{"compound": "intermetallic VRh", "space_group": "P4/mmm, no. 123", "system": "Co(V) defect, sublattice concentration 1/16", "method": "r2SCAN meta-GGA", "remark": "doubtful: the cells may be in different spin or electronic states, so their differences needn't come from the stated change", "near-Fermi-level density of states (DOS, window half-width ≈ 0.4 eV) [states/eV per atom]": 0.970}
{"compound": "AuInBi", "space_group": "C2/m", "system": "Sn substituting for Bi, 1 in 8", "method": "r²SCAN+SOC", "near-Fermi-level density of states (DOS, window half-width ≈ 0.4 eV) [states/eV per atom]": 0.367}
{"compound": "intermetallic Sr2Au3Al6", "space_group": "P31m, no. 157", "method": "HSE06 hybrid DFT", "near-Fermi-level density of states (DOS, window half-width ≈ 0.4 eV) [states/eV per atom]": 0.342}
{"compound": "Ni3GeSi2", "space_group": "P21/m", "system": "neutral Ge vacancy, 24-atom cell", "method": "TM", "near-Fermi-level density of states (DOS, window half-width ≈ 0.4 eV) [states/eV per atom]": 0.281}
{"compound": "tin germanide (Sn3Ge11)", "space_group": "R3m, no. 160", "system": "Al(Sn) defect (site 2 of 3), sublattice concentration 1/9", "method": "BEEF-vdW", "near-Fermi-level density of states (DOS, window half-width ≈ 0.4 eV) [states/eV per atom]": 0.110}
{"compound": "intermetallic CaSc2Zn9", "space_group": "C2/m, no. 12", "system": "V(Zn)^× defect (site 1 of 4), cell size N_atoms = 36", "method": "vdW-DF2", "near-Fermi-level density of states (DOS, window half-width ≈ 0.4 eV) [states/eV per atom]": 0.674}
{"compound": "intermetallic Ti5Pt3", "space_group": "P63/mcm, no. 193", "system": "Pt(Ti)^× defect (15-fold site), cell size N_atoms = 32", "method": "HSE06 hybrid DFT", "near-Fermi-level density of states (DOS, window half-width ≈ 0.4 eV) [states/eV per atom]": 0.644}
{"compound": "Sr2Ti2O5", "space_group": "P4/mmm", "method": "HSE06 hybrid DFT", "near-Fermi-level density of states (DOS, window half-width ≈ 0.4 eV) [states/eV per atom]": 0.207}